Calculated properties

[HSE06] wurtzite aluminium nitride, substitutional Pt impurity at the Al site, spin state with total moment 2 μB for defect charge -1 and 1 μB for defect charge -2: (2−/−) charge transition level above the VBM = 3.60 eV, (2−/−) charge transition level below the CBM = 1.99 eV